DFT results

Cr2Ru in Fd-3m, at 3 GPa; PBEsol; calculated energy band gap 0.00 eV
Fe5Co3 in I4/mmm; EAM (force field); elastic constant C44 126.2 GPa; isotropic Poisson ratio (VRH) 0.327; longitudinal wave velocity of the polycrystalline aggregate 5.813 km/s; polycrystalline transverse sound velocity 2.948 km/s; θ_D^el 436.4 K
Au2Sn3 in P6_3/mmc; r2SCAN; volume per atom 24.4 Å^3/atom
C2ZnN2 in I-42d, at 12 GPa; HSE06+D3; density ρ 3.088 g/cm^3; nearest-neighbor distance averaged over all atoms 1.304 Å; minimum first-shell distance around N 1.151 Å; longest N–neighbour distance in the first coordination sphere 1.151 Å; ΔV/V_0 -40.82 %; vs lab value: C2ZnN2 (phase not stated) at ambient pressure: density 1852 kg/m³ (298 K)
Y8Pd in P-62m, biaxially strained by -1.6% in the (0001) plane; MEAM (force field); volume per atom 30.3 Å^3/atom
C4H9NO4Se in Pc, biaxially strained by +0.8% in the (001) plane; HSE06+D3(BJ) (remark: doubtful: the cell may not be fully relaxed); electron effective mass m* 2.25 m_0
Cr6FeNi5 in Immm; MEAM (force field); modulus of rigidity (Hill average) 90.48 GPa; VRH-averaged elastic modulus E 235.5 GPa; isotropic Poisson ratio (VRH) 0.301; longitudinal wave velocity of the polycrystalline aggregate 6.312 km/s; polycrystalline transverse sound velocity 3.366 km/s; θ_D^el 496.6 K
V2Cr2C3 in C2/m; SCAN; DOS near E_F (about ±0.2 eV) 0.628 states/eV per atom
YFeIrSi2 in I-4m2, biaxially strained by +1% in the (001) plane; r2SCAN; volume per atom 15.9 Å^3/atom
WRu3CoSi5 in P4mm; PBEsol; lowest Γ-point phonon frequency excluding acoustic modes (imaginary reported as negative) 66.12 1/cm
Zr3TiS8 in R-3m; HSE06+D3; lattice constant a 7.198 Å; lattice constant c 18.27 Å; density ρ 3.512 g/cm^3; nearest-neighbor distance averaged over all atoms 2.483 Å; minimum first-shell distance around Zr 2.538 Å; longest Zr–neighbour distance in the first coordination sphere 2.551 Å
K3BSb2 in C2/c; HSE06; calculated minimum direct band gap 1.909 eV; hole conductivity effective mass (directional harmonic mean) 0.636 m_0